First-principles data

Within PBEsol, ordered Ga0.25Al0.75N (space group Pm, No. 6) (ε_biax = +2% in the (010) plane, all other strains zero) is found to have a minimum optical phonon frequency ω_min at the Γ point (imaginary modes negative) of 170.3 cm^-1, a mean electronic dielectric constant ε∞ of 4.974 and an orientationally averaged refractive index in the long-wavelength limit of 2.230. KBiO2 (space group R-3m) was studied in PBEsol, where its minimum optical phonon frequency ω_min at the Γ point (imaginary modes negative) equals -52.11 cm^-1. Ge2Si (space group I-4m2, No. 119) (biaxially strained by +2% in the (110) plane) was studied in PBEsol, where its minimum optical phonon frequency ω_min at the Γ point (imaginary modes negative) equals 79.92 cm^-1. Within PBE, TiSiO4 (space group Pmma, No. 51) is found to have a minimum optical phonon frequency ω_min at the Γ point (imaginary modes negative) of -70.44 cm^-1. SnGa (space group P63/mmc, No. 194) was studied in PET-MAD-S 1.6 (machine-learned potential), where its minimum optical phonon frequency ω_min at the Γ point (imaginary modes negative) equals 81.50 cm^-1. Within PBE, KYF4 (space group R-3m) is found to have a minimum optical phonon frequency ω_min at the Γ point (imaginary modes negative) of 87.05 cm^-1. half-Heusler CoTiAs was studied in PET-OMat-S (machine-learned potential), where its minimum optical phonon frequency ω_min at the Γ point (imaginary modes negative) equals 243.0 cm^-1. ordered Mg0.5Zn0.5O (space group Cmmm, No. 65) (biaxially strained by -0.8% in the (001) plane) was studied in PBE+D3, where its minimum optical phonon frequency ω_min at the Γ point (imaginary modes negative) equals 71.58 cm^-1. Within PBE+D3(BJ), trigonal Te (space group P3121) (-1.5% biaxial strain in the (10-10) plane) is found to have a minimum optical phonon frequency ω_min at the Γ point (imaginary modes negative) of 80.67 cm^-1. Within PET-MAD-S 1.6 (machine-learned potential), SnTiZr2S8 (space group C2/m, No. 12) is found to have a minimum optical phonon frequency ω_min at the Γ point (imaginary modes negative) of 55.18 cm^-1. Within PBE, 2H-GaP is found to have a minimum optical phonon frequency ω_min at the Γ point (imaginary modes negative) of 77.32 cm^-1. alpha-cristobalite SiO2 was studied in PBEsol, where its minimum optical phonon frequency ω_min at the Γ point (imaginary modes negative) equals 45.58 cm^-1. PtTiSi (space group Pnma, No. 62) (biaxially strained by -3% in the (001) plane) was studied in PET-MAD-S 1.6 (machine-learned potential), where its minimum optical phonon frequency ω_min at the Γ point (imaginary modes negative) equals 79.11 cm^-1. Cr2Li2CS (space group P4mm, No. 99) was studied in MACE-MPA-0 (machine-learned potential), where its minimum optical phonon frequency ω_min at the Γ point (imaginary modes negative) equals 130.9 cm^-1. ordered Cd0.5Hg0.5Te (space group P-4m2, No. 115) (biaxially strained by -1% in the (100) plane) was studied in PBEsol, where its minimum optical phonon frequency ω_min at the Γ point (imaginary modes negative) equals 22.57 cm^-1. NaAgCl2 (space group R-3m, No. 166) was studied in PET-OMat-S (machine-learned potential), where its minimum optical phonon frequency ω_min at the Γ point (imaginary modes negative) equals 69.10 cm^-1. Mg4BaSrSb4 (space group P2/m, No. 10) was studied in PET-OMat-S (machine-learned potential), where its minimum optical phonon frequency ω_min at the Γ point (imaginary modes negative) equals 62.70 cm^-1. Within PET-OMat-S (machine-learned potential), AlGaNP (space group Pmm2, No. 25) is found to have a minimum optical phonon frequency ω_min at the Γ point (imaginary modes negative) of 150.7 cm^-1. BP (space group P63/mmc) was studied in r²SCAN+rVV10, where its minimum optical phonon frequency ω_min at the Γ point (imaginary modes negative) equals 49.08 cm^-1. Within r²SCAN+D3(BJ)-ATM, HfSSe (space group P3m1) is found to have a minimum optical phonon frequency ω_min at the Γ point (imaginary modes negative) of 115.1 cm^-1. Experiment gives unstrained Y2O3 (Ia-3) an electronic permittivity of 3.7 (square of refractive index) and a refractive index of 1.92 (average index). Within PBE, Y2O3 (space group R-3c, No. 167) (ε_biax = +1.5% in the (0001) plane, all other strains zero) is found to have a minimum optical phonon frequency ω_min at the Γ point (imaginary modes negative) of 135.4 cm^-1, a mean electronic dielectric constant ε∞ of 4.143, an orientationally averaged refractive index in the long-wavelength limit of 2.035 and a birefringence (ne − no) of -0.062. Within MACE-MPA-0 (machine-learned potential), Hf2SrBaS6 (space group P-6m2, No. 187) is found to have a minimum optical phonon frequency ω_min at the Γ point (imaginary modes negative) of -101.1 cm^-1. ordered Sr0.5Ca0.5O (space group R-3m, No. 166) (pressurized to 2 GPa) was studied in PBE, where its minimum optical phonon frequency ω_min at the Γ point (imaginary modes negative) equals 135.3 cm^-1. Within MACE-MPA-0 (machine-learned potential), NiFeB (space group Cm, No. 8) is found to have a minimum optical phonon frequency ω_min at the Γ point (imaginary modes negative) of 107.6 cm^-1. Within PBE, MgSiN2 (space group P3m1) is found to have a minimum optical phonon frequency ω_min at the Γ point (imaginary modes negative) of 209.3 cm^-1. Within PET-MAD-S 1.6+D3(BJ) (machine-learned potential), SbAsF6 (space group Pm, No. 6) (remark: doubtful: it relaxed to a cell whose proportions differ from the given one's by over 8%) is found to have a minimum optical phonon frequency ω_min at the Γ point (imaginary modes negative) of 45.28 cm^-1. TaNbN2 (space group P4/mmm) was studied in MACE-MPA-0 (machine-learned potential), where its minimum optical phonon frequency ω_min at the Γ point (imaginary modes negative) equals -208.9 cm^-1. Within PBEsol, BiLiCd (space group P4/nmm, No. 129) (keeping the MgLiBi lattice) is found to have a minimum optical phonon frequency ω_min at the Γ point (imaginary modes negative) of 33.45 cm^-1. Within r2SCAN, hexagonal NiSe (space group P63/mmc) (at 5 GPa) is found to have a minimum optical phonon frequency ω_min at the Γ point (imaginary modes negative) of 114.5 cm^-1. Within PET-MAD-S 1.6 (machine-learned potential), D022 VAl3 (space group I4/mmm) (+2.4% biaxial strain in the (001) plane) is found to have a minimum optical phonon frequency ω_min at the Γ point (imaginary modes negative) of 245.3 cm^-1. Within rev-vdW-DF2, 2H-MoTe2 (pressurized to 0.5 GPa) is found to have a minimum optical phonon frequency ω_min at the Γ point (imaginary modes negative) of 26.32 cm^-1. CuFeMn6 (space group Pm-3, No. 200) was studied in PBE (remark: doubtful), where its minimum optical phonon frequency ω_min at the Γ point (imaginary modes negative) equals 135.2 cm^-1.